First-principles data

r²SCAN+D3(BJ) run on Se2TaTe2Zr (P-3m1, no. 164), P = 1 GPa finished: relative volume change = -2.793 %
r²SCAN+D3(BJ) run on C20H14N2O8 (P-1), at 8 GPa finished: relative volume change = -19.73 %
r²SCAN+D3(BJ) run on C6H15N3O7 (P2_1, no. 4), P = 3 GPa finished: relative volume change = -11.33 %
r2SCAN run on SeTeV6 (P3, no. 143), P = 3 GPa finished: relative volume change = -1.499 %
r²SCAN+rVV10 run on Ge3Te4 (R-3m), at 2 GPa finished: relative volume change = -4.559 %
r2SCAN run on Ag2Co2In3Sb3 (P3m1, no. 156), P = 8 GPa finished: relative volume change = -8.123 %
HSE06 run on BiF3 (P63/mmc), at 5 GPa finished: relative volume change = -3.598 %
r2SCAN run on As2In5N3 (I4/mmm, no. 139), P = 12 GPa finished: relative volume change = -11.45 %
HSE06 run on As4Ga3In4P3 (R3m, no. 160), P = 1.5 GPa finished: relative volume change = -2.395 %
r2SCAN run on Pd8Zr (I4/mmm, no. 139), P = 2 GPa finished: relative volume change = -1.060 %
r²SCAN+D3(BJ) run on C4Cl3CoGeO4 (R3, no. 146), P = 1.5 GPa finished: relative volume change = -9.970 %
r2SCAN run on As4GaIn3 (I4/mmm, no. 139), P = 0.5 GPa finished: relative volume change = -0.672 %